DFT results

crystal & symmetry & functional & calculated band gap [eV] \\
\hline
CrCu$_3$S$_2$Te$_2$ & Cmm2, no. 35 & HSE06 & 0.00 \\